Simulation summary

Manganese at the hafnium position (Mn$_{\mathrm{Hf}}$) in monoclinic HfO$_{2}$ [P2$_{1}$/c, monoclinic] (net spin moment: 3 μB for charge 0, 4 μB for charge -1) was studied in HISS (remark: such values missed their lab check), where its E$_{em}$ for electron capture at q = 0 (vertical, if radiative) equals 2.98 eV and its vertical optical ionization energy, electron to the conduction band, initial charge state -1 equals 5.78 eV.